First-principles data

HSE06 on r2SCAN geometries run on amorphous-phase InGaZnO4, In atom (bonded to 4 O; to 5 O without the defect; 3.09 Å from the defect) at an O vacancy holding one H (charge -1; as H on metal; the missing O was bonded to 1 In, 1 Ga and 2 Zn; nearest metals Ga at 1.7 Å, Zn at 2.0 Å, Zn at 2.4 Å, In at 3.1 Å and Ga at 3.2 Å) (remark: such values missed their lab check, which had only other elements; a learned potential made the glass; it may ionize in a larger cell; metals trap two of the electrons, and in HSE06 such forms are almost never as stable as charge +1) finished: quadrupole coupling C_Q of ¹¹⁵In = -215 MHz